Simulation summary

## Pt2PBr in R3m
PBE+D3(BJ) results
near-Fermi-level density of states (DOS, window half-width ≈ 0.2 eV): 0.226 states/eV per atom
mean magnitude of the group velocity on the Fermi surface: 3.613 10⁵ m/s

## Mo (molybdenum)
PW91 results
near-Fermi-level density of states (DOS, window half-width ≈ 0.2 eV): 0.641 states/eV per atom
mean magnitude of the group velocity on the Fermi surface: 7.836 10⁵ m/s

## PbMg(110) in P4/mmm, tetragonal, slab thickness = 15.7 Å
PW91 results
near-Fermi-level density of states (DOS, window half-width ≈ 0.2 eV): 0.483 states/eV per atom

## Pt2GeSi(100) in Pmma, orthorhombic, slab thickness = 4.9 Å
optB88-vdW results
near-Fermi-level density of states (DOS, window half-width ≈ 0.2 eV): 0.177 states/eV per atom

## GeSiCSn(11-20) in P3m1, trigonal, slab thickness = 5.6 Å
PBE results
near-Fermi-level density of states (DOS, window half-width ≈ 0.2 eV): 0.350 states/eV per atom

## MoCoSi in F-43m, (110) surface, 3.9 Å film
r2SCAN results
near-Fermi-level density of states (DOS, window half-width ≈ 0.2 eV): 0.508 states/eV per atom
spin polarization P close to the Fermi level: -9.21 %
maximum atom-resolved spin moment: 0.546 μ_B

## TiZrSi4(110) in F222, orthorhombic, slab thickness = 8.6 Å
PBE results
near-Fermi-level density of states (DOS, window half-width ≈ 0.2 eV): 0.630 states/eV per atom

## ZrSe3 (zirconium triselenide) in P21/m, monoclinic
PBE+D3(BJ) results
near-Fermi-level density of states (DOS, window half-width ≈ 0.2 eV): 0.102 states/eV per atom

## AlAg in R-3m, rhombohedral
PW91 results
near-Fermi-level density of states (DOS, window half-width ≈ 0.2 eV): 0.291 states/eV per atom

## NiCoSi2 in Pmc21, orthorhombic
PBEsol results
near-Fermi-level density of states (DOS, window half-width ≈ 0.2 eV): 0.332 states/eV per atom

## InAg3, (10-10)-oriented film, approximately 8 Å thick, with Sn on the outermost In sites
PBEsol results
remark: doubtful
near-Fermi-level density of states (DOS, window half-width ≈ 0.2 eV): 0.339 states/eV per atom

## Cu5W(10-10) in P6322, hexagonal, slab thickness = 11.6 Å
PBEsol results
near-Fermi-level density of states (DOS, window half-width ≈ 0.2 eV): 0.806 states/eV per atom

## Ni2B (dinickel boride) in I4/mcm, tetragonal
PBEsol results
near-Fermi-level density of states (DOS, window half-width ≈ 0.2 eV): 0.608 states/eV per atom

## SnNiCu2(010) in P21/m, monoclinic, slab thickness = 6.4 Å
r2SCAN results
near-Fermi-level density of states (DOS, window half-width ≈ 0.2 eV): 0.490 states/eV per atom

## rhombohedral antimony(0001) in R-3m, rhombohedral, slab thickness = 7.4 Å
PBE results
remark: doubtful
near-Fermi-level density of states (DOS, window half-width ≈ 0.2 eV): 0.091 states/eV per atom

## Nb4C2PS(11-20) in P-6m2, hexagonal, slab thickness = 6.6 Å
PBE results
near-Fermi-level density of states (DOS, window half-width ≈ 0.2 eV): 0.708 states/eV per atom

## Nb2SrPbO6(100) in I-42m, tetragonal, slab thickness = 5.7 Å
r2SCAN results
remark: doubtful: the average over energy may be far from the value at the Fermi level itself, and can even change the other way
near-Fermi-level density of states (DOS, window half-width ≈ 0.2 eV): 0.224 states/eV per atom

## TaNbCN in Pmm2, (100) surface, 7.8 Å film
LDA results
near-Fermi-level density of states (DOS, window half-width ≈ 0.2 eV): 0.490 states/eV per atom

## Ag (elemental silver), (001) surface, slab thickness = 10.1 Å
SCC-DFTB (tight binding) results
near-Fermi-level density of states (DOS, window half-width ≈ 0.2 eV): 0.304 states/eV per atom

## MnCoAl2 in P4/mmm, (110) surface, 7.9 Å film
PBEsol results
near-Fermi-level density of states (DOS, window half-width ≈ 0.2 eV): 0.818 states/eV per atom
spin polarization P close to the Fermi level: -7.83 %
maximum atom-resolved spin moment: 2.837 μ_B

## orthorhombic NiGe in Pnma, (100) surface, 13.5 Å film
PBE results
near-Fermi-level density of states (DOS, window half-width ≈ 0.2 eV): 0.486 states/eV per atom

## Nb4TaN5 in I4/m, tetragonal
PBE results
near-Fermi-level density of states (DOS, window half-width ≈ 0.2 eV): 0.368 states/eV per atom

## NiPd2IrGe2(100) in P4/nmm, tetragonal, slab thickness = 7.4 Å
PBEsol results
near-Fermi-level density of states (DOS, window half-width ≈ 0.2 eV): 0.525 states/eV per atom

## hcp rhodium metal
optB88-vdW results
near-Fermi-level density of states (DOS, window half-width ≈ 0.2 eV): 1.690 states/eV per atom

## CuPtHf2 in P4/mmm, tetragonal
PBEsol results
near-Fermi-level density of states (DOS, window half-width ≈ 0.2 eV): 0.768 states/eV per atom

## rock-salt TiN in Fm-3m
LDA results
near-Fermi-level density of states (DOS, window half-width ≈ 0.2 eV): 0.408 states/eV per atom
mean magnitude of the group velocity on the Fermi surface: 7.212 10⁵ m/s

## Re2B(101) in I4/mcm, tetragonal, slab thickness = 3.5 Å
LDA results
near-Fermi-level density of states (DOS, window half-width ≈ 0.2 eV): 1.053 states/eV per atom

## SiSn in P63/mmc, hexagonal
WC results
near-Fermi-level density of states (DOS, window half-width ≈ 0.2 eV): 0.501 states/eV per atom

## FeSe (iron(II) selenide) in P4/nmm, tetragonal, atomically thin sheet, 2 monolayers
LDA results
remark: doubtful
near-Fermi-level density of states (DOS, window half-width ≈ 0.2 eV): 0.734 states/eV per atom

## hcp Pd in P63/mmc
PBEsol results
near-Fermi-level density of states (DOS, window half-width ≈ 0.2 eV): 2.430 states/eV per atom

## InBi in P4/nmm, (100) surface, 12.2 Å film
RPBE results
remark: doubtful
near-Fermi-level density of states (DOS, window half-width ≈ 0.2 eV): 0.553 states/eV per atom

## SnPbSe3 in P3m1, trigonal, atomically thin sheet, 3 monolayers
r2SCAN+rVV10 results
near-Fermi-level density of states (DOS, window half-width ≈ 0.2 eV): 0.248 states/eV per atom